Calculations on C5H11NO2 in P21/c with r²SCAN+D3(BJ) yield a lattice constant a of 5.167 Å, a lattice constant b of 9.396 Å, a lattice constant c of 13.05 Å, a density of 1.245 g/cm³, a mean distance to the nearest neighbour of 1.125 Å and a β of the conventional cell of 99.39 °.
With r2SCAN meta-GGA, we obtain for rhombohedral Li4HgP2 in R-3m a lattice constant a of 4.353 Å, a lattice constant c of 24.23 Å, a density of 3.636 g/cm³ and a mean distance to the nearest neighbour of 2.481 Å.